First-principles data

r2SCAN meta-GGA run on VNi₅Pt₂ (Pbam, #55) finished: 3d-projected electron count per V site in the occupied bands = 3.9, V 3d-band center vs. EF (occupied states) = -2.74 eV, 3d-projected electron count per Ni site in the occupied bands = 8.8, Ni 3d-band center vs. EF (occupied states) = -2.08 eV, 5d-projected electron count per Pt site in the occupied bands = 9.0, Pt 5d-band center vs. EF (occupied states) = -4.34 eV
r2SCAN+rVV10 run on Sn₂P₂O₇ (stannous pyrophosphate) (C2/c, #15) finished: 2p-projected electron count per O site in the occupied bands = 5.0, centroid of the occupied O 2p PDOS (E_VBM = 0) = -4.53 eV
r2SCAN meta-GGA run on Sc₂CoGeSi (C2/m, #12) finished: 4p-projected electron count per Ge site in the occupied bands = 3.3, Ge 4p-band center vs. EF (occupied states) = -2.89 eV, 3p-projected electron count per Si site in the occupied bands = 3.1, Si 3p-band center vs. EF (occupied states) = -3.51 eV
r2SCAN+rVV10 run on CaC₈O₄F₄·4H₂O (P2₁/m, #11) finished: 1s-projected electron count per H site in the occupied bands = 0.4, centroid of the occupied H 1s PDOS (E_VBM = 0) = -7.22 eV, 2p-projected electron count per C site in the occupied bands = 2.3, centroid of the occupied C 2p PDOS (E_VBM = 0) = -5.62 eV, 2p-projected electron count per O site in the occupied bands = 4.9, centroid of the occupied O 2p PDOS (E_VBM = 0) = -3.55 eV
r2SCAN meta-GGA run on LaAgZnGe₂ (I4̄m2, #119) finished: 5d-projected electron count per La site in the occupied bands = 2.2, La 5d-band center vs. EF (occupied states) = -2.97 eV, 4f-projected electron count per La site in the occupied bands = 0.2, La 4f-band center vs. EF (occupied states) = -1.80 eV, 4d-projected electron count per Ag site in the occupied bands = 9.7, Ag 4d-band center vs. EF (occupied states) = -5.80 eV
r2SCAN meta-GGA run on IrSn₃Ge (C2/m, #12) finished: 5d-projected electron count per Ir site in the occupied bands = 8.1, Ir 5d-band center vs. EF (occupied states) = -3.39 eV, 5s-projected electron count per Sn site in the occupied bands = 1.5, Sn 5s-band center vs. EF (occupied states) = -7.16 eV, 5p-projected electron count per Sn site in the occupied bands = 2.4, Sn 5p-band center vs. EF (occupied states) = -3.69 eV
r2SCAN+rVV10 run on MoS₂ (molybdenum disulfide) (P6₃/mmc, #194) finished: 4d-projected electron count per Mo site in the occupied bands = 5.1, centroid of the occupied Mo 4d PDOS (E_VBM = 0) = -3.45 eV, 3p-projected electron count per S site in the occupied bands = 4.3, centroid of the occupied S 3p PDOS (E_VBM = 0) = -3.66 eV
r2SCAN+rVV10 run on (NH4)2CO3·H2O (Pnma) finished: 2p-projected electron count per N site in the occupied bands = 4.3, centroid of the occupied N 2p PDOS (E_VBM = 0) = -6.93 eV
r2SCAN meta-GGA run on Y₂Cu₃AuAl₄ (P4̄m2, #115) finished: 4d-projected electron count per Y site in the occupied bands = 2.2, Y 4d-band center vs. EF (occupied states) = -2.11 eV, 3d-projected electron count per Cu site in the occupied bands = 9.7, Cu 3d-band center vs. EF (occupied states) = -3.53 eV, 5d-projected electron count per Au site in the occupied bands = 9.6, Au 5d-band center vs. EF (occupied states) = -5.65 eV
r2SCAN meta-GGA run on Sc₄AgP (F4̄3m, #216) finished: 3d-projected electron count per Sc site in the occupied bands = 1.9, Sc 3d-band center vs. EF (occupied states) = -1.55 eV, 4d-projected electron count per Ag site in the occupied bands = 9.7, Ag 4d-band center vs. EF (occupied states) = -5.17 eV, 3p-projected electron count per P site in the occupied bands = 4.1, P 3p-band center vs. EF (occupied states) = -3.86 eV
r2SCAN meta-GGA run on CsTl₂InF₆ (R3̄m, #166) finished: 5s-projected electron count per In site in the occupied bands = 0.4, centroid of the occupied In 5s PDOS (E_VBM = 0) = -4.45 eV, 5p-projected electron count per In site in the occupied bands = 0.6, centroid of the occupied In 5p PDOS (E_VBM = 0) = -3.16 eV, 2p-projected electron count per F site in the occupied bands = 5.7, centroid of the occupied F 2p PDOS (E_VBM = 0) = -2.01 eV
r2SCAN+U run on CaNiMoO(PO₄)₂ (Pnma, #62) finished: 2p-projected electron count per O site in the occupied bands = 5.1, centroid of the occupied O 2p PDOS (E_VBM = 0) = -4.60 eV
r2SCAN meta-GGA run on Zr₂FeZn (P4/mmm, #123) finished: 4d-projected electron count per Zr site in the occupied bands = 3.3, Zr 4d-band center vs. EF (occupied states) = -1.87 eV, 3d-projected electron count per Fe site in the occupied bands = 6.8, Fe 3d-band center vs. EF (occupied states) = -1.79 eV, 3d-projected electron count per Zn site in the occupied bands = 9.9, Zn 3d-band center vs. EF (occupied states) = -7.33 eV
r2SCAN+rVV10 run on In₂Se (indium(I) selenide) (C2/m, #12) finished: 5s-projected electron count per In site in the occupied bands = 1.3, In 5s-band center vs. EF (occupied states) = -5.08 eV, 5p-projected electron count per In site in the occupied bands = 1.6, 4p-projected electron count per Se site in the occupied bands = 4.4, Se 4p-band center vs. EF (occupied states) = -3.70 eV
r2SCAN+U run on Cs4CdNi3F12 (R-3m) finished: 2p-projected electron count per F site in the occupied bands = 5.8, centroid of the occupied F 2p PDOS (E_VBM = 0) = -2.35 eV
r2SCAN+rVV10 run on La₂AuTe (Cmcm, #63) finished: 5d-projected electron count per La site in the occupied bands = 2.2, La 5d-band center vs. EF (occupied states) = -2.49 eV, 4f-projected electron count per La site in the occupied bands = 0.2, La 4f-band center vs. EF (occupied states) = -2.26 eV, 5d-projected electron count per Au site in the occupied bands = 9.5, Au 5d-band center vs. EF (occupied states) = -4.94 eV
r2SCAN meta-GGA run on SmCuGa₃ (I4mm, #107) finished: 4p-projected electron count per Ga site in the occupied bands = 2.2, Ga 4p-band center vs. EF (occupied states) = -3.44 eV
r2SCAN meta-GGA run on CuZnP (R3m, #160) finished: 3d-projected electron count per Cu site in the occupied bands = 9.7, Cu 3d-band center vs. EF (occupied states) = -3.77 eV, 3d-projected electron count per Zn site in the occupied bands = 10, Zn 3d-band center vs. EF (occupied states) = -8.21 eV, 3p-projected electron count per P site in the occupied bands = 4.6, P 3p-band center vs. EF (occupied states) = -4.35 eV
r2SCAN meta-GGA run on half-Heusler MgCuBi (F-43m) finished: 3d-projected electron count per Cu site in the occupied bands = 9.8, Cu 3d-band center vs. EF (occupied states) = -3.74 eV, 6s-projected electron count per Bi site in the occupied bands = 1.8, Bi 6s-band center vs. EF (occupied states) = -11.63 eV, 6p-projected electron count per Bi site in the occupied bands = 4.4, Bi 6p-band center vs. EF (occupied states) = -3.42 eV
r2SCAN meta-GGA run on Sc₄InGeC₂ (P6̄m2, #187) finished: 3d-projected electron count per Sc site in the occupied bands = 1.7, 5s-projected electron count per In site in the occupied bands = 1.3, In 5s-band center vs. EF (occupied states) = -4.85 eV, 5p-projected electron count per In site in the occupied bands = 2.3, In 5p-band center vs. EF (occupied states) = -1.89 eV, 4s-projected electron count per Ge site in the occupied bands = 1.6
r2SCAN meta-GGA run on YMgRhIn₃ (Pmma, #51) finished: 4d-projected electron count per Y site in the occupied bands = 2.0, Y 4d-band center vs. EF (occupied states) = -2.13 eV, 4d-projected electron count per Rh site in the occupied bands = 8.6, Rh 4d-band center vs. EF (occupied states) = -2.33 eV, 5s-projected electron count per In site in the occupied bands = 1.1, In 5s-band center vs. EF (occupied states) = -5.93 eV
r2SCAN meta-GGA run on Ba₂PtAuZn₆ (Fm3̄m, #225) finished: 3d-projected electron count per Zn site in the occupied bands = 10, Zn 3d-band center vs. EF (occupied states) = -7.58 eV
r2SCAN meta-GGA run on IrPd₁₂Pt₃ (P4/mmm, #123) finished: 5d-projected electron count per Ir site in the occupied bands = 7.8, Ir 5d-band center vs. EF (occupied states) = -2.82 eV, 4d-projected electron count per Pd site in the occupied bands = 9.2, Pd 4d-band center vs. EF (occupied states) = -2.77 eV, 5d-projected electron count per Pt site in the occupied bands = 9.0, Pt 5d-band center vs. EF (occupied states) = -2.95 eV
r2SCAN+rVV10 run on SrLa2InN (P4/mmm) finished: 5p-projected electron count per In site in the occupied bands = 2.7, In 5p-band center vs. EF (occupied states) = -0.78 eV, 2p-projected electron count per N site in the occupied bands = 4.1, N 2p-band center vs. EF (occupied states) = -2.63 eV